Simulation summary

hexagonal lanthanum oxide in P-3m1, substitutional zirconium impurity at the lanthanum site next to a substitutional silicon impurity at the lanthanum site (Zr_La–Si_La), charge +2, C1 but nearly Cs symmetry, local vibrational mode: the 2nd highest of 4 found about its light atoms / HSE06 at r2SCAN's lattice (remark: its lab check passed, but had no case like this) / harmonic frequency ω: 843 cm-1
p(2×2) asymmetric-dimer phase of clean Si0.5Ge0.5(100), C atom (bonded to 2 C and N) of intact adsorbed aniline, areal coverage of 0.82 per square nanometer / HSE06 ΔSCF on r2SCAN+rVV10 geometries (remark: one random arrangement of the alloy; less sure, as electrons probably drifted into a level that the hole pulls down) / binding energy Eb of the carbon 1s level with respect to the vacuum level of the surface without adsorbates (calibrated to one measured line): 291.39 eV
ZnMgO2 in Pmc2_1, substitutional iron impurity at the magnesium site (Fe_Mg), alloy with an ordered atomic arrangement / DD-RSH-CAM (remark: less sure for a partly filled d or f shell; the host's gap may be too wide; this method missed its lab check) / (+/0) charge transition level above the VBM: 4.65 eV / (+/0) charge transition level below the CBM: 1.08 eV
an extra Ir atom in amorphous SrTiO3, charge +2, mean over cells' lowest sites / r²SCAN (remark: this method missed its lab check; a learned potential made the glass) / d_min(Ir–X), X = any neighbouring atom: 1.96 angstrom